Σ77 (645)[11-2] symmetric tilt grain boundary in fcc Rh by DFT-r2SCAN -> shortest Rh-Rh distance 2.45 Å